Simulation summary

Crystal; Symmetry; Functional; Result
L21 AgAuZn₂; -; DFT (r2SCAN); "interband part of Im ε(ω) at a photon energy of 0.5 eV 65; interband part of Im ε(ω) at a photon energy of 0.75 eV 16; interband part of Im ε(ω) at a photon energy of 1 eV 6.0; interband part of Im ε(ω) at a photon energy of 1.25 eV 3.0; interband part of Im ε(ω) at a photon energy of 1.5 eV 1.7; interband part of Im ε(ω) at a photon energy of 2 eV 0.91"
C11H20N2O3; P1; r2SCAN+rVV10; "E above hull 101 meV atom⁻¹; cohesive energy 4.48 eV atom⁻¹; ρ 1.31 g cm⁻³"